{"formula": "lanthanum orthoantimonate", "sg": "Cmc21, orthorhombic", "xc": "DFT (LDA)", "enthalpy of formation [eV per atom]": -2.74}
{"formula": "Co1 Ni1 Si4", "sg": "P4/mmm, tetragonal", "xc": "DFT-PBEsol", "enthalpy of formation [eV per atom]": -0.55}
{"formula": "Hg4CdSeTe4", "sg": "I-4", "xc": "SevenNet-l3i5 (machine-learned potential)", "enthalpy of formation [eV per atom]": -0.23}
{"formula": "Cu1 Ge2 Pt1", "sg": "Pnnm, orthorhombic", "xc": "DFT-PBE", "remark": "doubtful: it includes the strain energy of another functional's geometry", "enthalpy of formation [eV per atom]": -0.16}
{"formula": "B2NP", "sg": "P-6m2", "xc": "PBE+D3(BJ)", "enthalpy of formation [eV per atom]": 0.20}
{"formula": "Co2 Ir1 Ni1", "sg": "Pmm2, orthorhombic", "xc": "PET-OMat-S (machine-learned potential)", "enthalpy of formation [eV per atom]": 0.02}
{"formula": "Fe2 Ni9 Pt1", "sg": "P4/mmm, tetragonal", "xc": "revTPSS", "remark": "doubtful: it includes the strain energy of another functional's geometry", "enthalpy of formation [eV per atom]": -0.08}
{"formula": "Au1 Mn2 Si1", "sg": "P4/mmm, tetragonal", "xc": "DFT-PBE", "remark": "doubtful: it includes the strain energy of another functional's geometry", "enthalpy of formation [eV per atom]": -0.11}